First-principles data

Within a mean-field microkinetic model on RPBE//rev-vdW-DF2 (worse than guessing on published processes), the PtCl2(CO)2/SiH4 thermal ALD process for PtSi on Si-terminated PtSi(011) (b < a < c) (doses: 10 Pa for 2 s then 100 Pa for 10 s, with 5 s purges) (remark: this model missed its lab check; growth from the precursor alone may be false; the model has no sink for the precursor's carbon, so any that stays limits growth; some by-products' volatility is assumed; saturation is unsure, as dense layers rebuild the surface; self-limited growth, off the film's composition) is found to have a net per-cycle Pt growth at 400 °C of 1.6 atoms/nm² and a net per-cycle Si growth at 400 °C of 1.1 atoms/nm².

An In atom (bonded to 6 O; 3.69 Å from the defect) at an O vacancy holding one H (charge +1; as H on metal; the missing O was bonded to 2 In and 2 Zn; nearest metals Zn at 1.8 Å, Zn at 2.3 Å, In at 2.5 Å, In at 2.6 Å and Zn at 2.8 Å) in amorphous indium-zinc oxide (1:3 In:Zn) was studied in LAK on r²SCAN geometries (remark: such values missed their lab check, which had only other elements; a learned potential made the glass), where its ¹¹⁵In C_Q equals -154 MHz.

Within r²SCAN on HSE06 geometries, B on Si's site next to B on Si's site in alpha-quartz SiO2 (P3221) (charge -1, spin 1/2, about C1 symmetry, nucleus: B with 4 O at 1.42 to 1.61 Å, part of the defect, 1.61 Å from the atom with the most spin) is found to have an e²qQ/h for ¹¹B of 1.27 MHz and a site spin magnetisation (Voronoi-cell integration) of -0.013 electrons.

Within r2SCAN, an In atom (bonded to 5 O; 3.81 Å from the defect) at an O vacancy holding two H (charge 0; as two H on metals; the missing O was bonded to 2 In and 2 Zn; nearest metals Zn at 2.0 Å, In at 2.1 Å, In at 2.2 Å, Zn at 2.5 Å and Zn at 3.4 Å) in amorphous mixed oxide of indium, gallium and zinc in the atomic proportions 2:1:1 (remark: not checked against measurements; a learned potential made the glass; with the core hole its sign may differ) is found to have an initial-state In 1s core-level binding energy shift relative to the In average in the defect-free film of 0.27 eV and an initial-state contribution to the In 1s binding energy shift, referenced to the same atom with no defect present of -0.15 eV.